r2SCAN+rVV10 run on ZrNa2O3 in C2/m finished: average volume per atom = 12.3 Å^3/atom
r²SCAN run on Ti5CuSb2 in I4/mcm finished: average volume per atom = 17.4 Å^3/atom